DFT results

[TASK] O vacancy with 2 La in place of 2 Hf beside it near the interface of monoclinic HfO2(001) on amorphous SiO2, 0.7 Å from interface 1 in m-HfO2 (remark: one site in one model; shallow levels aren't counted): stable charge with the Fermi level at the VBM of monoclinic HfO2 = 0.00 e, stable charge with the Fermi level at the CBM of monoclinic HfO2 = -3 e